{"compound": "EuI₂", "space_group": "No. 61", "method": "PBEsol", "maximum local spin moment [μ_B]": 6.942}
{"compound": "Pt4NiCu5", "space_group": "C2/m", "system": "(110) surface, 10.9 Å film", "method": "PBEsol", "near-Fermi-level density of states (DOS, window half-width ≈ 0.2 eV) [states/eV per atom]": 0.917, "spin polarization near the Fermi level [%]": -20.03, "maximum local spin moment [μ_B]": 0.471}
{"compound": "V3S4", "space_group": "C2/m", "method": "TPSS", "near-Fermi-level density of states (DOS, window half-width ≈ 0.4 eV) [states/eV per atom]": 0.457, "spin polarization near the Fermi level [%]": 18.97, "maximum local spin moment [μ_B]": 1.732}
{"compound": "Bi₂VZr₃Hf₃", "space_group": "No. 157", "system": "neutral vanadium interstitial, 27 atoms/cell", "method": "HSEsol", "remark": "doubtful: the average over energy may be far from the value at the Fermi level itself, and can even change the other way", "near-Fermi-level density of states (DOS, window half-width ≈ 0.4 eV) [states/eV per atom]": 0.574}
{"compound": "Cs2NaAsBr6", "space_group": "Fm-3m", "system": "neutral Br vacancy, 30-atom cell, from the pure elements", "method": "HSE06", "remark": "doubtful: it includes the strain energy of another functional's geometry", "formation enthalpy [eV]": 2.00}
{"compound": "NiSi2", "space_group": "Fm-3m", "system": "In substituting for Ni, 1 in 16", "method": "r2SCAN", "length of lattice vector a [angstrom]": 5.456, "average nearest-neighbor distance at the 8-coordinate dopant site [angstrom]": 2.628, "atomic volume change ΔΩ/Ω0 [%]": 4.325}
{"compound": "Fe8Co2Si", "space_group": "C2/m", "system": "(100) surface, 6.9 Å film", "method": "PBEsol", "net magnetization [μ_B/atom]": 2.05}
{"compound": "ReMo₂NbS₈", "space_group": "No. 25", "system": "V_{Mo}⁰ (site 1 of 2), 24 atoms/cell", "method": "r2SCAN+D3(BJ)", "average outward relaxation of the first-neighbor shell around the defect [angstrom]": -0.012, "largest displacement of a host atom [angstrom]": 0.053}
{"compound": "Zn₂Hg₂S₃Se", "space_group": "No. 8", "system": "Bi_{Se}, substituted fraction x = 1/4", "method": "HSE06", "remark": "doubtful", "total magnetic moment per cell [μ_B]": 0.500, "maximum local spin moment [μ_B]": 0.161}
{"compound": "CdCu₂SiS₂Se₂", "space_group": "No. 5", "system": "Sb_{Cd}, substituted fraction x = 1/4", "method": "HSE06", "remark": "doubtful: it includes the strain energy of another functional's geometry", "substitutional energy [eV]": 2.81}
{"compound": "Hg₂CdSeTe₂", "space_group": "No. 5", "method": "RS-DDH", "calculated energy gap [eV]": 1.79}
{"compound": "Ga₂Y₄N (001)", "space_group": "No. 139", "system": "thickness t = 22.3 Å", "method": "r2SCAN", "WF [eV]": 2.82}